Computed values

With r2SCAN+rVV10, we obtain for CsErS2 (R-3m) a rms displacement along one axis at 0 K (Cs) of 0.045 Å, a rms displacement along one axis at 0 K (Er) of 0.034 Å and a rms displacement along one axis at 0 K (S) of 0.051 Å.